DFT results

r2SCAN+rVV10 predicts that Fr2EuBr4 (I4/mmm, #139) has an EFG tensor eigenvalue Vzz for Fr of -5.90 ×10²¹ V/m², an asymmetry parameter η of the Fr EFG tensor of 0.00, an EFG tensor eigenvalue Vzz for Eu of -1.79 ×10²¹ V/m², an asymmetry parameter η of the Eu EFG tensor of 0.00, a modulus of the europium nuclear quadrupole coupling e²Qq/h of 39.2 MHz and a highest Eu NQR frequency of 11.7 MHz.